Simulation summary

Formula; Symmetry; Case; Theory; Result
Ag₂CuNi; No. 65; 1 + 1 superlattice; GGA-PBEsol; "density 10.23 g/cm³; mean distance to the nearest neighbour 2.546 Å; lattice constant a 5.654 Å; lattice constant b 14.04 Å; lattice constant c 2.765 Å; mean distance from Cu to its 11 nearest neighbours 2.571 Å"
TmPtSb; F-43m; -; GGA-PBEsol; "density of states within about 0.4 eV of the Fermi level 2.467 states/eV per atom; spin polarisation near the Fermi level -83.33 %; largest spin moment on one atom 1.515 μB"
HfZrInN; No. 10; 1 + 1 superlattice; r²SCAN; volume 17 Å³ per atom
Ba₂BiSbO₆; No. 8; 2 + 2 superlattice; MVS; hole mass (harmonic mean over directions) 1.015 m_e